[r²SCAN] Sr4N2ClI (space group R-3m, rhombohedral) (remark: doubtful): hole eff. mass (directional harmonic avg.) = 4.485 m0
[TASK] NaKTa2S4 (space group P-3m1, trigonal): hole eff. mass (directional harmonic avg.) = 0.614 m0
[v2-sregTM] LuInW2O8 (space group P-3m1, trigonal) (remark: doubtful): hole eff. mass (directional harmonic avg.) = 1.941 m0
[GGA-PBEsol] CsRb3Ca4As2Sb2 (space group I4mm, tetragonal) (remark: doubtful): hole eff. mass (directional harmonic avg.) = 3.453 m0
[optB88-vdW] ordered Sn0.25Ge0.75S2 (space group C2/m, monoclinic): hole eff. mass (directional harmonic avg.) = 0.725 m0
[GGA-PBEsol] Ag2SiS3 (space group C2/c, monoclinic): hole eff. mass (directional harmonic avg.) = 1.433 m0
[r²SCAN] MgCd4S3Te2 (space group R3m, rhombohedral): hole eff. mass (directional harmonic avg.) = 0.359 m0
[r2SCAN+D3(BJ)] Sr2ZnO2ClBr (space group I4mm, tetragonal): hole eff. mass (directional harmonic avg.) = 0.728 m0
[GGA-PBEsol] MgCdZn2O4 (space group P3m1, trigonal): hole eff. mass (directional harmonic avg.) = 0.494 m0, VRH shear modulus G = 31.39 GPa, E_VRH = 86.82 GPa, C11 = 166.9 GPa, C12 = 99.51 GPa
[r²SCAN] CsMgAgTe2 (space group Cmme, orthorhombic) (remark: doubtful): hole eff. mass (directional harmonic avg.) = 0.817 m0
[GGA-PBEsol] HgGa2S2Se2 (space group C2, monoclinic): hole eff. mass (directional harmonic avg.) = 0.275 m0, VRH shear modulus G = 21.64 GPa, E_VRH = 54.77 GPa, Poisson's ratio (Voigt–Reuss–Hill average) = 0.266, longitudinal wave velocity of the polycrystalline aggregate = 3.473 km/s
[TASK] Mg4SnS4Te (space group R3m, rhombohedral): hole eff. mass (directional harmonic avg.) = 1.210 m0
[HSE] HfSi2C3 (space group P3m1) (remark: doubtful): hole eff. mass (directional harmonic avg.) = 1.980 m0
[HSE] PbHg3SeTe3 (space group R3m, rhombohedral) (remark: doubtful: the gap is so narrow that the bands may be inverted): hole eff. mass (directional harmonic avg.) = 0.235 m0
[r²SCAN] Ba3CdO4 (space group Cmmm, orthorhombic) (remark: doubtful): hole eff. mass (directional harmonic avg.) = 0.881 m0
[r²SCAN] La2VAsO8 (space group I-4m2, tetragonal) (remark: doubtful): hole eff. mass (directional harmonic avg.) = 1.707 m0